Pt3Si2 in Cmcm, orthorhombic by r²SCAN (remark: doubtful: it includes the strain energy of another functional's geometry) -> formation energy -0.7 eV/atom
PbSO3 in P21/m, monoclinic by GGA-PBE (remark: doubtful: it includes the strain energy of another functional's geometry) -> formation energy -1.3 eV/atom; vs experimental value: PbSO3 (phase not stated): formation enthalpy -669.9 kJ/mol (298 K)
TiTaNbC3 in I4mm, tetragonal by GGA-PBEsol -> formation energy -0.8 eV/atom
AgCuNiSn in Pmn21 by GGA-PBE -> formation energy 0.0 eV/atom
ordered SrTi0.5Hf0.5O3 in I4/m, tetragonal by GGA-PBEsol -> formation energy -3.4 eV/atom
AlSe in C2/m, monoclinic, 2D sheet, layer number N = 1 by r²SCAN+D3(BJ) -> formation energy -0.7 eV/atom
HfNi4AsP in Cmmm, orthorhombic by revTPSS (remark: doubtful: it includes the strain energy of another functional's geometry) -> formation energy -0.7 eV/atom
Pt4Ni3PdSi8 in Pm, monoclinic by AM05 (remark: doubtful: it includes the strain energy of another functional's geometry) -> formation energy -0.7 eV/atom
MoCrSiGe in P21, monoclinic by GGA-PBEsol (remark: doubtful: it includes the strain energy of another functional's geometry) -> formation energy -0.2 eV/atom
Al5InAs6 in Cm, monoclinic by PET-OMAD-S (machine-learned potential) -> formation energy -0.4 eV/atom
CoTc3 in Pm-3m, cubic by WC -> formation energy 0.0 eV/atom
InGaC3N6 in R3c by rev-vdW-DF2 (remark: doubtful: it includes the strain energy of another functional's geometry) -> formation energy 0.0 eV/atom